Computed values

As measured, unstrained InP (sphalerite, F-43m) has a band gap of 1.35 eV (at Γ).
Q: What does TPSS give for zinc-blende InP (F-43m) (+1.2% uniaxial strain along [110])?
A: The theoretical Eg (direct) is 0.537 eV.

Experiment gives unstrained ZrC (Fm-3m) a resistivity of 68 μΩ cm.
Task: estimate the r2SCAN result for rock-salt ZrC (No. 225) (+3% biaxial strain in the (001) plane).
Answer: electron-phonon resistivity at 300 K 23.9 μΩ·cm